We ran HSE on cubic Hf3RuCN3 in #221 (remark: without LO-TO splitting) and found that its highest phonon wavenumber at q = 0 (without LO–TO splitting) is 630 cm⁻¹.